Compound, Case, Theory, Remark, Result
vacant Ga site near the interface of pseudomorphic Al₀.₅Ga₀.₅N on GaN(0001), "1.0-Å depth in Al₀.₅Ga₀.₅N relative to interface 2, where Al₀.₅Ga₀.₅N meets the (0001̄) N-face of GaN, 4 bonds to N", TASK, one site in one model; one charge is only metastable; the defect moves or rebonds away from this site; the same calculation in HSE06 missed its lab check, energy of the +4/+3 transition level relative to the valence-band edge of GaN -0.63 eV; energy of the +3/0 transition level relative to the valence-band edge of GaN -0.12 eV
F on N's site with added H near the interface of Si3N4 on the polar faces of GaN, "1.2 Å into the GaN from interface 1, the Ga face, (0001), of GaN against Si3N4", TASK, one site in one model; a metastable level in HSE06; its depth differs with its charge; the same calculation in HSE06 missed its lab check, energy of the +3/+2 transition level relative to the valence-band edge of GaN 2.08 eV; energy of the +2/+1 transition level relative to the valence-band edge of GaN 1.23 eV
an O vacancy near the interface of Al2O3 on GaN(0001), "4.8 Å into the amorphous Al2O3 from interface 1, the Ga face, (0001), of GaN against Al2O3", HISS, one site in one model; a metastable level in HSE06; the same calculation in HSE06 missed its lab check, energy of the +1/0 transition level relative to the valence-band edge of GaN 2.04 eV
Ga vacancy near the Al₂SiO₅/GaN(0001) interface, "depth 1.5 Å in GaN, interface 2 = N-polar (0001̄) GaN meeting Al₂SiO₅, 4 N nearest neighbours", TASK, one site in one model; the same calculation in HSE06 missed its lab check, energy of the -1/-2 transition level relative to the valence-band edge of GaN 1.53 eV
O vacancy with 2 N in place of 2 O beside it near the interface of SiO2 on the polar faces of GaN, depth 0.7 Å in a-SiO₂ from interface 1 with the Ga face (0001) of GaN, HSE, one site in one model; a metastable level; involves a charge at which two N have bonded as N2 or its anion; the defect moves or rebonds away from this site; includes a wider rearrangement of the stack; its depth differs with its charge; this method missed its lab check, energy of the +3/+2 transition level relative to the valence-band edge of GaN 1.49 eV